Calculated properties

cubic ordered Mg0.25Zn0.75Se (P-43m, No. 215), H at an interstitial site, ordered alloy
functional: DD-RSH-CAM
r_min(H–Se), charge state q = +1: 1.48 Å
r_min(H–Zn), charge state q = -1: 1.72 Å